First-principles data

Q: What does r²SCAN+rVV10 give for RuCpEt(CO)2 adsorbed on bare Co(0001) (molecular adsorbate, areal density 0.68 nm⁻²) (remark: the program warned about an electronic state)?
A: The shortest adsorbate–surface Ru–Co distance is 2.79 Å, the shortest adsorbate–surface C–Co distance is 1.84 Å, the shortest adsorbate–surface O–Co distance is 2.08 Å, the maximum change in Ru–C bond length upon adsorption is 0.132 Å, the maximum change in C–O bond length upon adsorption is 0.098 Å and the largest-magnitude change in C-C bond length on adsorption (signed) is 0.014 Å.